At the r2SCAN+rVV10 level, Ni4Pt2FeMn in Pmm2 shows a density of states N(E) averaged over approximately E_F ± 0.4 eV of 0.496 states/eV per atom, a spin polarisation in the vicinity of the Fermi level of -35.00 % and a max. atomic spin moment m_s of 3.908 Bohr magnetons.
According to DFT-LDA, a (10-10) film of Hf2ZnC (about 8 Å thick (on the ordered crystal's own axes), with Pb for the outermost Zn) (remark: doubtful) has a density of states N(E) averaged over approximately E_F ± 0.2 eV of 0.544 states/eV per atom.
At the r²SCAN level, AuLaOS in Cmme shows a lattice parameter a of 5.857 Å, a b-axis length of 5.870 Å and a unit-cell parameter c of 9.091 Å.
According to RS-DDH, Ge(Bi) in AlBiO3 in P4mm (1 of 8 replaced) has a calculated widest band gap in the vicinity of the Fermi level of 1.737 eV, a calculated E_LUMO − E_HOMO of 1.737 eV, a M_tot per cell of 1 Bohr magnetons and a max. atomic spin moment m_s of 0.220 Bohr magnetons.
According to r2SCAN+rVV10, Li(Ru) in FeSi-type RuSi in P213 (1 of 16 replaced) has a ΔE_sub of 0.6 eV.
According to r²SCAN, In(Mo) in MoP in P3m1 (1 of 18 replaced) has a ΔE_sub of 4.2 eV.
At the GGA-PBEsol level, Al(i)× in ordered In0.875Al0.125Sb in Amm2 (32-atom host supercell, chemical potentials taken from the elemental phases) (remark: doubtful) shows a defect formation energy of 1.7 eV.
According to HSE, the (010) surface of Ag5BiTe6 in C2/m (12.4 Å film) (remark: doubtful: it includes the strain energy of another functional's geometry) has a surface formation energy of 0.3 J/m².
According to rev-vdW-DF2, the (100) surface of tetragonal zircon BiVO4 in I41/amd (3.7 Å film) (remark: doubtful: it includes the strain energy of another functional's geometry) has a surface formation energy of 0.5 J/m².
According to DD-RSH-CAM, WMo3Se6Te2 in P-6m2 has a calculated widest band gap in the vicinity of the Fermi level of 1.008 eV and a calculated E_LUMO − E_HOMO of 1.008 eV.
According to HSE, V(N)× in RhSr3N3 in P63/m (periodic cell with 28 atoms) has a density of states N(E) averaged over approximately E_F ± 0.4 eV of 0.260 states/eV per atom.
According to EV93, Fr2GeP2 in Ibam has a calculated widest band gap in the vicinity of the Fermi level of 1.454 eV and a calculated E_LUMO − E_HOMO of 1.454 eV.
According to r2SCAN+SOC, O(i)× in Zr4O in R-3 (supercell of 30 atoms, under zirconium-rich conditions) (remark: doubtful: it includes the strain energy of another functional's geometry) has a defect formation energy of 0.4 eV.
At the PBEsol+D3 level, Ge(As) (site 4 of 4) in AlGa7P4As4 in P3m1 (1 of 12 replaced) shows a ΔE_sub of 1.1 eV.
At the vdW-DF3-opt1 level, a neutral Cu vacancy (16-fold site) in ScCu5 in F-43m (48-atom cell) (remark: doubtful: a label or description may not fit the structure that was computed) shows a density of states N(E) averaged over approximately E_F ± 0.4 eV of 0.516 states/eV per atom.
According to GGA-PBEsol, Ta2Hf2Mo3ZrC4N4 in C2/m has a density of states N(E) averaged over approximately E_F ± 0.4 eV of 0.366 states/eV per atom and a highest zone-center phonon frequency of the computed cell of 683.8 cm-1.